Simulation summary

B2 LiAg, electrons in the conduction band by HSE06 + spin-orbit coupling -> Seebeck coefficient α for a doping density of 1e+18/cm³ at 600 K -5 uV/K, Seebeck coefficient α for a doping density of 1e+19/cm³ at 600 K -5 uV/K, Seebeck coefficient α for a doping density of 1e+20/cm³ at 600 K -5 uV/K, Seebeck coefficient α for a doping density of 1e+21/cm³ at 600 K -5 uV/K
Cd1 Ga1 P1 S1 (space group No. 160), holes by r2SCAN + spin-orbit coupling -> Seebeck coefficient α for a doping density of 1e+18/cm³ at 600 K 605 uV/K, Seebeck coefficient α for a doping density of 1e+19/cm³ at 600 K 408 uV/K, Seebeck coefficient α for a doping density of 1e+20/cm³ at 600 K 219 uV/K, Seebeck coefficient α for a doping density of 1e+21/cm³ at 600 K 84 uV/K
Cs2 F6 Pd1 (space group No. 225), electrons in the conduction band by r2SCAN + spin-orbit coupling (remark: The electrons are so heavy that they may hop rather than move in bands, which the calculation assumes) -> Seebeck coefficient α for a doping density of 1e+18/cm³ at 600 K -798 uV/K, Seebeck coefficient α for a doping density of 1e+19/cm³ at 600 K -599 uV/K, Seebeck coefficient α for a doping density of 1e+20/cm³ at 600 K -401 uV/K, Seebeck coefficient α for a doping density of 1e+21/cm³ at 600 K -202 uV/K
SrCaB5O9Cl·H2O (space group P1), holes by r2SCAN + spin-orbit coupling -> Seebeck coefficient α for a doping density of 1e+18/cm³ at 600 K 758 uV/K, Seebeck coefficient α for a doping density of 1e+19/cm³ at 600 K 560 uV/K, Seebeck coefficient α for a doping density of 1e+20/cm³ at 600 K 361 uV/K, Seebeck coefficient α for a doping density of 1e+21/cm³ at 600 K 160 uV/K
Ca2PtO4 (space group Pbam), electrons by r2SCAN + spin-orbit coupling -> Seebeck coefficient α for a doping density of 1e+18/cm³ at 600 K -738 uV/K, Seebeck coefficient α for a doping density of 1e+19/cm³ at 600 K -540 uV/K, Seebeck coefficient α for a doping density of 1e+20/cm³ at 600 K -343 uV/K, Seebeck coefficient α for a doping density of 1e+21/cm³ at 600 K -155 uV/K
Ba1 O6 Te1 Ti1 (space group No. 149), holes by HSE06 + spin-orbit coupling -> Seebeck coefficient α for a doping density of 1e+18/cm³ at 600 K 789 uV/K, Seebeck coefficient α for a doping density of 1e+19/cm³ at 600 K 591 uV/K, Seebeck coefficient α for a doping density of 1e+20/cm³ at 600 K 393 uV/K, Seebeck coefficient α for a doping density of 1e+21/cm³ at 600 K 200 uV/K
Ge7 Si25 (space group No. 1), holes by r2SCAN + spin-orbit coupling (remark: The undoped crystal's own electrons and holes change the coefficient by 10 μV/K or more up to 10¹⁸ per cm³ at 600 K and up to 10¹⁹ at 900 K, and the second set's often at heavier doping and lower temperature too. Those values hang on the gap, and on giving electrons and holes the same relaxation time. r2SCAN usually makes a gap too narrow. HSE06 gives these bands a gap of 1.03 eV) -> Seebeck coefficient α for a doping density of 1e+18/cm³ at 600 K 551 uV/K, Seebeck coefficient α for a doping density of 1e+19/cm³ at 600 K 367 uV/K, Seebeck coefficient α for a doping density of 1e+20/cm³ at 600 K 190 uV/K, Seebeck coefficient α for a doping density of 1e+21/cm³ at 600 K 63 uV/K
Ba1 Ca2 P2 (space group No. 164), holes by r2SCAN + spin-orbit coupling -> Seebeck coefficient α for a doping density of 1e+18/cm³ at 600 K 822 uV/K, Seebeck coefficient α for a doping density of 1e+19/cm³ at 600 K 624 uV/K, Seebeck coefficient α for a doping density of 1e+20/cm³ at 600 K 426 uV/K, Seebeck coefficient α for a doping density of 1e+21/cm³ at 600 K 229 uV/K
In2 S1 Se2 (space group No. 12), electrons in the conduction band by r2SCAN + spin-orbit coupling -> Seebeck coefficient α for a doping density of 1e+18/cm³ at 600 K -408 uV/K, Seebeck coefficient α for a doping density of 1e+19/cm³ at 600 K -235 uV/K, Seebeck coefficient α for a doping density of 1e+20/cm³ at 600 K -151 uV/K, Seebeck coefficient α for a doping density of 1e+21/cm³ at 600 K -72 uV/K
barium zinc pyrovanadate (space group No. 14), holes by r2SCAN + spin-orbit coupling (remark: The holes are so heavy that they may hop rather than move in bands, which the calculation assumes) -> Seebeck coefficient α for a doping density of 1e+18/cm³ at 600 K 752 uV/K, Seebeck coefficient α for a doping density of 1e+19/cm³ at 600 K 554 uV/K, Seebeck coefficient α for a doping density of 1e+20/cm³ at 600 K 356 uV/K, Seebeck coefficient α for a doping density of 1e+21/cm³ at 600 K 158 uV/K
Sc2W3O12 (space group Pbcn), holes by r2SCAN + spin-orbit coupling (remark: The holes are so heavy that they may hop rather than move in bands, which the calculation assumes) -> Seebeck coefficient α for a doping density of 1e+18/cm³ at 600 K 794 uV/K, Seebeck coefficient α for a doping density of 1e+19/cm³ at 600 K 595 uV/K, Seebeck coefficient α for a doping density of 1e+20/cm³ at 600 K 397 uV/K, Seebeck coefficient α for a doping density of 1e+21/cm³ at 600 K 203 uV/K
weberite-type La3TaO7 (space group Cmcm), holes by r2SCAN + spin-orbit coupling -> Seebeck coefficient α for a doping density of 1e+18/cm³ at 600 K 724 uV/K, Seebeck coefficient α for a doping density of 1e+19/cm³ at 600 K 525 uV/K, Seebeck coefficient α for a doping density of 1e+20/cm³ at 600 K 328 uV/K, Seebeck coefficient α for a doping density of 1e+21/cm³ at 600 K 139 uV/K
Au3 Ge1 P7 (space group No. 11), electrons in the conduction band by HSE06 + spin-orbit coupling -> Seebeck coefficient α for a doping density of 1e+18/cm³ at 600 K -9 uV/K, Seebeck coefficient α for a doping density of 1e+19/cm³ at 600 K -21 uV/K, Seebeck coefficient α for a doping density of 1e+20/cm³ at 600 K -86 uV/K, Seebeck coefficient α for a doping density of 1e+21/cm³ at 600 K -37 uV/K
Ba1 O6 Pd1 Se2 (space group No. 15), holes by HSE06 + spin-orbit coupling -> Seebeck coefficient α for a doping density of 1e+18/cm³ at 600 K 665 uV/K, Seebeck coefficient α for a doping density of 1e+19/cm³ at 600 K 467 uV/K, Seebeck coefficient α for a doping density of 1e+20/cm³ at 600 K 273 uV/K, Seebeck coefficient α for a doping density of 1e+21/cm³ at 600 K 107 uV/K
Ba2 Dy1 O6 Sb1 (space group No. 225), holes by r2SCAN + spin-orbit coupling -> Seebeck coefficient α for a doping density of 1e+18/cm³ at 600 K 817 uV/K, Seebeck coefficient α for a doping density of 1e+19/cm³ at 600 K 619 uV/K, Seebeck coefficient α for a doping density of 1e+20/cm³ at 600 K 421 uV/K, Seebeck coefficient α for a doping density of 1e+21/cm³ at 600 K 224 uV/K
LiY(CN2)2 (space group Pbcn), electrons by HSE06 + spin-orbit coupling -> Seebeck coefficient α for a doping density of 1e+18/cm³ at 600 K -756 uV/K, Seebeck coefficient α for a doping density of 1e+19/cm³ at 600 K -558 uV/K, Seebeck coefficient α for a doping density of 1e+20/cm³ at 600 K -361 uV/K, Seebeck coefficient α for a doping density of 1e+21/cm³ at 600 K -178 uV/K
B2 O6 Sr1 Zr1 (space group No. 148), electrons in the conduction band by HSE06 + spin-orbit coupling -> Seebeck coefficient α for a doping density of 1e+18/cm³ at 600 K -771 uV/K, Seebeck coefficient α for a doping density of 1e+19/cm³ at 600 K -573 uV/K, Seebeck coefficient α for a doping density of 1e+20/cm³ at 600 K -375 uV/K, Seebeck coefficient α for a doping density of 1e+21/cm³ at 600 K -182 uV/K
Cu1 Na1 Te1 (space group No. 129), holes by r2SCAN + spin-orbit coupling -> Seebeck coefficient α for a doping density of 1e+18/cm³ at 600 K 568 uV/K, Seebeck coefficient α for a doping density of 1e+19/cm³ at 600 K 374 uV/K, Seebeck coefficient α for a doping density of 1e+20/cm³ at 600 K 208 uV/K, Seebeck coefficient α for a doping density of 1e+21/cm³ at 600 K 91 uV/K
ordered Ba₀.₈Sr₀.₂F₂ (space group No. 87), holes by HSE06 + spin-orbit coupling (remark: The holes are so heavy that they may hop rather than move in bands, which the calculation assumes) -> Seebeck coefficient α for a doping density of 1e+18/cm³ at 600 K 888 uV/K, Seebeck coefficient α for a doping density of 1e+19/cm³ at 600 K 690 uV/K, Seebeck coefficient α for a doping density of 1e+20/cm³ at 600 K 491 uV/K, Seebeck coefficient α for a doping density of 1e+21/cm³ at 600 K 293 uV/K
Cu1 P3 Si2 (space group No. 9), holes by HSE06 + spin-orbit coupling -> Seebeck coefficient α for a doping density of 1e+18/cm³ at 600 K 622 uV/K, Seebeck coefficient α for a doping density of 1e+19/cm³ at 600 K 424 uV/K, Seebeck coefficient α for a doping density of 1e+20/cm³ at 600 K 228 uV/K, Seebeck coefficient α for a doping density of 1e+21/cm³ at 600 K 59 uV/K
Ba2 Ca1 O8 P2 (space group No. 12), electrons in the conduction band by HSE06 + spin-orbit coupling -> Seebeck coefficient α for a doping density of 1e+18/cm³ at 600 K -533 uV/K, Seebeck coefficient α for a doping density of 1e+19/cm³ at 600 K -336 uV/K, Seebeck coefficient α for a doping density of 1e+20/cm³ at 600 K -155 uV/K, Seebeck coefficient α for a doping density of 1e+21/cm³ at 600 K -45 uV/K
3R-MoSeS (space group R3m), electrons by HSE06 + spin-orbit coupling -> Seebeck coefficient α for a doping density of 1e+18/cm³ at 600 K -718 uV/K, Seebeck coefficient α for a doping density of 1e+19/cm³ at 600 K -520 uV/K, Seebeck coefficient α for a doping density of 1e+20/cm³ at 600 K -324 uV/K, Seebeck coefficient α for a doping density of 1e+21/cm³ at 600 K -144 uV/K
Ca4MgS5 (space group Immm), electrons by HSE06 + spin-orbit coupling -> Seebeck coefficient α for a doping density of 1e+18/cm³ at 600 K -588 uV/K, Seebeck coefficient α for a doping density of 1e+19/cm³ at 600 K -391 uV/K, Seebeck coefficient α for a doping density of 1e+20/cm³ at 600 K -201 uV/K, Seebeck coefficient α for a doping density of 1e+21/cm³ at 600 K -63 uV/K
Cd2 Mg1 O4 Zn1 (space group No. 74), holes by r2SCAN + spin-orbit coupling (remark: The undoped crystal's own electrons and holes change the coefficient by 10 μV/K or more up to 10¹⁸ per cm³ at 900 K, and the second set's often at heavier doping and lower temperature too. Those values hang on the gap, and on giving electrons and holes the same relaxation time. r2SCAN usually makes a gap too narrow. HSE06 gives these bands a gap of 1.92 eV) -> Seebeck coefficient α for a doping density of 1e+18/cm³ at 600 K 790 uV/K, Seebeck coefficient α for a doping density of 1e+19/cm³ at 600 K 592 uV/K, Seebeck coefficient α for a doping density of 1e+20/cm³ at 600 K 395 uV/K, Seebeck coefficient α for a doping density of 1e+21/cm³ at 600 K 204 uV/K
B2 Ga2 O7 Sr1 (space group No. 155), electrons in the conduction band by HSE06 + spin-orbit coupling -> Seebeck coefficient α for a doping density of 1e+18/cm³ at 600 K -506 uV/K, Seebeck coefficient α for a doping density of 1e+19/cm³ at 600 K -310 uV/K, Seebeck coefficient α for a doping density of 1e+20/cm³ at 600 K -133 uV/K
defect chalcopyrite zinc gallium telluride, holes by HSE06 + spin-orbit coupling -> Seebeck coefficient α for a doping density of 1e+18/cm³ at 600 K 556 uV/K, Seebeck coefficient α for a doping density of 1e+19/cm³ at 600 K 361 uV/K, Seebeck coefficient α for a doping density of 1e+20/cm³ at 600 K 182 uV/K, Seebeck coefficient α for a doping density of 1e+21/cm³ at 600 K 63 uV/K
CuAu-type In₀.₅Ga₀.₅As, electrons in the conduction band by r2SCAN + spin-orbit coupling (remark: The undoped crystal's own electrons and holes change the coefficient by 10 μV/K or more up to 10¹⁸ per cm³ at 900 K, and the second set's often at heavier doping and lower temperature too. Those values hang on the gap, and on giving electrons and holes the same relaxation time. r2SCAN usually makes a gap too narrow. HSE06 gives these bands a gap of 0.59 eV) -> Seebeck coefficient α for a doping density of 1e+18/cm³ at 600 K -170 uV/K, Seebeck coefficient α for a doping density of 1e+19/cm³ at 600 K -71 uV/K
Al1 Ga1 Mg1 Se4 (space group No. 82), electrons in the conduction band by HSE06 + spin-orbit coupling -> Seebeck coefficient α for a doping density of 1e+18/cm³ at 600 K -404 uV/K, Seebeck coefficient α for a doping density of 1e+19/cm³ at 600 K -218 uV/K, Seebeck coefficient α for a doping density of 1e+20/cm³ at 600 K -114 uV/K, Seebeck coefficient α for a doping density of 1e+21/cm³ at 600 K -82 uV/K
Pd1 S3 Sn1 (space group No. 12), electrons in the conduction band by r2SCAN + spin-orbit coupling -> Seebeck coefficient α for a doping density of 1e+18/cm³ at 600 K -571 uV/K, Seebeck coefficient α for a doping density of 1e+19/cm³ at 600 K -374 uV/K, Seebeck coefficient α for a doping density of 1e+20/cm³ at 600 K -191 uV/K, Seebeck coefficient α for a doping density of 1e+21/cm³ at 600 K -85 uV/K
zinc-blende beryllium oxide, holes by HSE06 + spin-orbit coupling -> Seebeck coefficient α for a doping density of 1e+18/cm³ at 600 K 780 uV/K, Seebeck coefficient α for a doping density of 1e+19/cm³ at 600 K 582 uV/K, Seebeck coefficient α for a doping density of 1e+20/cm³ at 600 K 385 uV/K, Seebeck coefficient α for a doping density of 1e+21/cm³ at 600 K 195 uV/K
Bi2 Li3 Y1 (space group No. 164), electrons in the conduction band by HSE06 + spin-orbit coupling -> Seebeck coefficient α for a doping density of 1e+18/cm³ at 600 K -24 uV/K, Seebeck coefficient α for a doping density of 1e+19/cm³ at 600 K -26 uV/K, Seebeck coefficient α for a doping density of 1e+20/cm³ at 600 K -42 uV/K, Seebeck coefficient α for a doping density of 1e+21/cm³ at 600 K -70 uV/K
B1 O2 Se1 Y1 (space group No. 36), electrons in the conduction band by HSE06 + spin-orbit coupling -> Seebeck coefficient α for a doping density of 1e+18/cm³ at 600 K -680 uV/K, Seebeck coefficient α for a doping density of 1e+19/cm³ at 600 K -482 uV/K, Seebeck coefficient α for a doping density of 1e+20/cm³ at 600 K -286 uV/K, Seebeck coefficient α for a doping density of 1e+21/cm³ at 600 K -114 uV/K